[PBE+D3(BJ)] Mo2S6W [Cm, #8], [010] axis strained uniaxially by +1.5%: lattice parameter a = 12.10 angstrom, b-axis length = 3.201 angstrom, c = 9.429 angstrom, mass per unit volume = 6.029 g/cm³, average nearest-neighbour interatomic distance = 2.397 angstrom, distance from molybdenum to the closest atom in its first coordination shell = 2.392 angstrom